DFT results

crystal & symmetry & system & method & average in-plane stress (σ$_{xx}$ + σ$_{yy}$)/2 (tensile > 0) [GPa] \\
\hline
ordered SnS$_{0.25}$Se$_{0.25}$Te$_{0.5}$ & R3m & +3.6% (11-20) biaxial strain, out-of-plane dimension fixed & r2SCAN & 2.074 \\